First-principles data

Formula; Symmetry; Theory; Calculated band-gap energy (incl. SOC) [eV]; Theoretical density [g/cm3]; E_compound − E_competing phases [meV/atom]
Ba8Bi15PO48; P312; HSEsol; 2.61; 7.04; 47